Calculated properties

We ran r²SCAN+rVV10 on the reaction O-Hf(OMe)3* → O-HfH(OMe)2* + H2C=O (β-hydride elimination; following O-H* + Hf(OMe)4 → O-Hf(OMe)3* + MeOH; the grafted Hf is bonded to one O and one OH of the surface) on hydroxylated α-cristobalite SiO<sub>2</sub>(101) with 4.9 single silanols per nm² (1.63 nm² cell) (remark: not checked against measurements; the saddle may be that of another motion) and found that its ΔE‡ is 2.47 eV, its E<sub>a</sub>,rev (from adsorbed products) is 0.12 eV and its max(E<sub>j</sub> − E<sub>i</sub>) over all states i and later states j of the reaction path, including the desorbed state is 3.12 eV.

We ran r²SCAN on HSE06 geometries on a P-on-Si substitution adjacent to a N vacancy (P<sub>Si</sub>–V<sub>N</sub>) in beta-trisilicon tetranitride (charge +1, spin 1/2, on the N site with 3 Si at a mean 1.74 Å, about C1 symmetry, nucleus: P with 3 N at 1.68 Å, part of the defect and with the most spin) (remark: this charge is never the stable one; the isotropic part lacks core polarization) and found that its isotropic ³¹P hyperfine coupling constant is 1702 MHz and its ³¹P anisotropic hyperfine coupling constant b (A∥ = a + 2b) is 109 MHz.

When the reaction O-H* + SiMe3(NMe2) → O-SiMe3* + HNMe2 (SiMe3(NMe2) = (dimethylamino)trimethylsilane) on disordered RuO<sub>2</sub> on Ru(0001) with an OH density of 3.8 nm⁻² (ruthenium native-oxide model) (1.57 nm² cell) is calculated with rev-vdW-DF2//r²SCAN+rVV10 (remark: not checked against measurements; its electronic state is in doubt; one patch of a glass that a learned potential made; other bonds change too), the reaction energy with the products still adsorbed, referenced to the separated reactants is -2.14 eV, the reaction energy to the fully separated products, referenced to the separated reactants is -0.78 eV and the E<sub>des</sub> of the gaseous product is 1.36 eV.

When the aqueous reaction CH3C(O)OOH + GeH(GeH3)2(SiH3) → CH3COOH + GeH(GeH3)2(OSiH3) (undissociated molecules at 1 mol/L in pure water, no explicit solvent) is calculated with DLPNO-CCSD(T)/CBS//B3LYP-D4 plus ωB97M-V/SMD solvation (remark: checked against only a few measurements), the ΔG of reaction (25 °C) is -420.8 kJ/mol.

When the formation of Ru(CH<sub>2</sub>CHCHCH<sub>2</sub>)(SiH<sub>3</sub>)<sub>2</sub>(CO)<sub>2</sub> from Ru(CH<sub>2</sub>CHCHCH<sub>2</sub>)(CO)<sub>2</sub> and Si<sub>2</sub>H<sub>6</sub> by gas-phase oxidative addition is calculated with r²SCAN-D4//ωB97X-D3(BJ) (remark: the same calculation in ωB97M-V missed its lab check on transition metals' reaction enthalpies; the bond is only partly broken in the product), the enthalpy of reaction at 298 K is -129.1 kJ/mol.

We ran PBE0-D3(BJ)//ωB97X-D3(BJ) on the gas-phase ion-pair dissociation e⁻ + SnH<sub>2</sub>(NH<sub>3</sub>) → SnH(NH<sub>3</sub>)⁺ + H⁻ + e⁻ (remark: not checked against measurements) and found that its reaction threshold energy from thermochemistry at 0 K is 8.21 eV.

When substitutional Ti at a top-layer Si site of the Si-terminated CoSi<sub>2</sub>(111) surface (Ti relaxes off the site) is calculated with BEEF-vdW on rescaled rev-vdW-DF2 geometries (remark: the same calculation in rev-vdW-DF2 missed its lab check on pure metals; the thin clean slab is slightly more stable with its upper planes slid), the formation energy of substitutional Ti on the Si site (referenced to the elemental solids) is -0.33 eV and the segregation energy E<sub>seg</sub> with respect to the same type of site at a depth of 6.1 Å (negative if this site is favoured) is -0.17 eV.

When a Zn atom (with a share of the trapped electrons; neighbours O at 2.04, 2.04 and 2.07 Å; nearest metal Zn at 2.43 Å; 3.61 Å from the defect) at interstitial H (charge -1; as a hydroxyl; nearest metals Zn at 2.3 Å, Zn at 2.4 Å, Zn at 2.5 Å, In at 2.5 Å and Zn at 2.7 Å) in amorphous In-Ga-Zn-O (In:Ga:Zn = 2:1:3) is calculated with r2SCAN (remark: such values missed their lab check; a learned potential made the glass; it may ionize in a larger cell; metals trap two of the electrons, and in HSE06 such forms are almost never as stable as charge +1; includes a lasting rearrangement of the glass), the ⁶⁷Zn quadrupolar coupling constant C_Q is -8.3 MHz and the electric field gradient asymmetry parameter is 0.65.

We ran HISS on one F atom replacing one O atom in amorphous In-Ga oxide (In:Ga atomic ratio 2:1) (at an O site originally bonded to Ga at 1.81 Å, In at 2.14 Å, In at 2.28 Å) (remark: a learned potential made the glass; not checked against measurements; one site in one model) and found that its charge-state transition level (-1/+1) under the CBM is -1.12 eV.

When a F interstitial defect (F<sub>i</sub>) in dipalladium silicide (Pd<sub>2</sub>Si) (No. 189) (most stable site, F next to 1 Si) is calculated with r2SCAN (remark: rough, from a coarse k-mesh), the V<sub>rel</sub> is 14.2 Å3.

We ran LAK on r²SCAN geometries on a Ga atom (bonded to 4 O; 3.14 Å from the defect) at interstitial H (charge -1; as H on metal; nearest metals Ga at 1.6 Å, Ga at 1.7 Å, Ga at 2.9 Å, Ga at 3.1 Å and Ga at 3.2 Å) in amorphous In-Ga-Zn-O (In:Ga:Zn = 1:4:1) (remark: such values missed their lab check; a learned potential made the glass; usually not the lowest form at this charge; the sign means little, as η is near 1) and found that its nuclear quadrupole coupling constant C_Q of ⁷¹Ga is -14.4 MHz.

When an isolated neutral O–La atom pair (lowest electronic state found, spin-unrestricted) is calculated with scalar-relativistic r²SCAN, the ⟨S²⟩ at 0.2 Å is 0.75, the ⟨S²⟩ at 0.25 Å is 0.75, the ⟨S²⟩ at 0.3 Å is 0.75, the ⟨S²⟩ at 0.4 Å is 3.76, the ⟨S²⟩ at 0.45 Å is 3.76 and the ⟨S²⟩ at 0.5 Å is 3.77.

When intact adsorbed HfCp(NMe2)3 on bare, unpassivated (001) surface of the C54 polymorph of TiSi<sub>2</sub> (coverage 0.64 per nm²) is calculated with r²SCAN on r²SCAN+rVV10 geometries (remark: the thin slab distorts; the surface is metastable, as it has a lower form; partly dissociated, with a bond stretched by over 18%), the work function (WF) of the surface with the adsorbed species is 3.35 eV.

When a Cr interstitial defect (Cr<sub>i</sub>) in diarsenic triselenide (As<sub>2</sub>Se<sub>3</sub>) (No. 12) (in the growth that favours it most, with chemical potentials relative to the elements of -1.87 eV for Cr) is calculated with r²SCAN+rVV10 with HSE06 band edges (remark: a lower state may be missing; the defect may not keep this charge in a larger cell; not checked against measurements), the charge-state +4 formation energy (E<sub>F</sub> at the VB maximum) is 1.11 eV, the charge-state -2 formation energy (E<sub>F</sub> at the VB maximum) is 5.19 eV and the charge-state -3 formation energy (E<sub>F</sub> at the VB maximum) is 5.52 eV.

We ran HSE06-D3(BJ)//r²SCAN+rVV10 with a ωB97M-V cluster correction on the reaction SiH3CH3(g) → SiH2CH3* + H* (dissociative adsorption) at the two atoms of one dimer (bare Ge and bare Ge) on otherwise hydrogen-terminated Ge(001) 2x1 surface (2.56 nm² cell) (remark: not checked against measurements) and found that its E<sub>ads</sub> before reaction (negative = bound) is -0.57 eV and its energy of reaction, from isolated reactants to product is -1.83 eV.

When butylphosphonic acid adsorbed on amorphous TiO<sub>2</sub> with 4.1 OH/nm² (1.46 nm² cell) is calculated with r²SCAN+rVV10 (remark: one patch of a glass that a learned potential made), the adsorption-induced dipole moment per cell, positive if its positive end points away from the surface is 0.20 e Å, the ΔZPE for adsorption is 0.09 eV and the harmonic-limit adsorption entropy at 250 °C, 1 bar is -250 J/(mol K).